DFT results

formula & symmetry & system & method & remark & result \\
\hline
Rb-K-Ba compound RbKBa$_{6}$ & P$\bar{6}$m2 & - & DFT-PBEsol & - & electronic density of states near the Fermi level (within about 0.4 eV) 1.578 states/eV per atom; isotropic shear modulus μ (Hill approximation) 3.24 GPa; Hill-averaged Young's modulus 8.41 GPa; maximum phonon frequency at Γ (simulation cell) 90.59 1/cm; ΔE$_{mix}$ vs. P63/mmc KBa$_{3}$ and P63/mmc RbBa$_{3}$ 0.352 meV/atom; ν$_{H}$ 0.299 \\
titanium tin sulfide (TiSnS$_{4}$) & P2/m & niobium-for-titanium substitution, substituted fraction x = 1/4 & optB88-vdW & - & electronic density of states near the Fermi level (within about 0.4 eV) 0.216 states/eV per atom \\
Ru-Rh-Al compound RuRhAl$_{2}$ & P4/mmm & - & DFT-PBEsol & doubtful & electronic density of states near the Fermi level (within about 0.4 eV) 0.401 states/eV per atom \\
CoNiAl2 & P4/mmm & Zn substituting for Ni, 1 in 8 & DFT-PBE & - & electronic density of states near the Fermi level (within about 0.4 eV) 0.526 states/eV per atom; spin polarisation near the Fermi level -4.71 %; maximum atom-resolved spin moment 0.547 μ_B \\
HfSTe & P3m1 & arsenic-for-sulfur substitution, substituted fraction x = 1/9 & r2SCAN+D3(BJ) & - & electronic density of states near the Fermi level (within about 0.4 eV) 0.121 states/eV per atom \\
SnGeSiC & Pmn21 & - & LAK & - & electronic density of states near the Fermi level (within about 0.4 eV) 0.259 states/eV per atom \\
nickel disilicide (NiSi$_{2}$) & Fm$\bar{3}$m & - & DFT (r2SCAN) & doubtful & electronic density of states near the Fermi level (within about 0.4 eV) 0.298 states/eV per atom \\
TiVSiGe & Pm & ε$_{biaxial}$ = -0.8%, strain plane (010) in the ordered-cell basis & DFT-PBEsol & - & electronic density of states near the Fermi level (within about 0.4 eV) 0.692 states/eV per atom \\
Cu3SbSe4 & I-42m & - & DFT-PBEsol & - & electronic density of states near the Fermi level (within about 0.4 eV) 0.393 states/eV per atom \\
zirconium titanium silicide (ZrTi$_{3}$Si$_{4}$) & Pm & - & DFT (r2SCAN) & - & electronic density of states near the Fermi level (within about 0.4 eV) 0.350 states/eV per atom \\
Si$_{4}$C$_{3}$Sn & Cm & - & DFT-PBE & - & electronic density of states near the Fermi level (within about 0.4 eV) 0.164 states/eV per atom \\
C49 hafnium disilicide & Cmcm & neutral missing silicon atom (next to 4 Hf and 4 Si), 30 atoms/cell & optB88-vdW & - & electronic density of states near the Fermi level (within about 0.4 eV) 0.255 states/eV per atom \\
sodium titanium tungsten oxide (NaTiWO$_{4}$) & - & neutral missing sodium atom in a sheet, 28 atoms/cell & DFT-PBEsol & - & electronic density of states near the Fermi level (within about 0.4 eV) 0.357 states/eV per atom; cell spin magnetic moment 1.995 μ_B; maximum atom-resolved spin moment 0.305 μ_B \\
barium strontium ruthenium oxide (BaSrRu$_{2}$O$_{6}$) & Imm2 & - & DFT-PBE & - & electronic density of states near the Fermi level (within about 0.4 eV) 0.493 states/eV per atom; spin polarisation near the Fermi level -24.64 %; maximum atom-resolved spin moment 1.031 μ_B \\
TiMo7N8 & P3m1 & neutral H interstitial, 32-atom cell & r2SCAN+D3(BJ)-ATM & - & electronic density of states near the Fermi level (within about 0.4 eV) 0.404 states/eV per atom \\
C14 YOs2 & P63/mmc & - & DFT (LDA) & - & electronic density of states near the Fermi level (within about 0.4 eV) 0.934 states/eV per atom \\